Computed values

Calculations on a (10-10) film of Rh2In2Sn (about 8 Å thick (on the ordered crystal's own axes), with Pb for the outermost In) with PBEsol yield an avg. NN distance r_NN of 2.658 angstrom, a geometric thickness (center to center of the outermost atoms) of 6.668 angstrom and a nearest-neighbor distance between a substituted site and the rest of the film of 2.692 angstrom.
Calculations on a neutral yttrium vacancy defect (site 1 of 3) in Hf3Y5N8 (R-3m) (32-atom cell, from the pure elements) with WC (remark: doubtful: it includes the strain energy of another functional's geometry) yield an E_f of 5.47 eV.
Calculations on Au6LaSi2 (P4/mmm) with MS0 yield a density of electronic states g(E) within roughly 0.4 eV on either side of the Fermi level of 0.335 states/eV per atom.
Calculations on Pd6Ca2Sb (C2/m) with rev-vdW-DF2 yield a density of electronic states g(E) within roughly 0.2 eV on either side of the Fermi level of 0.474 states/eV per atom.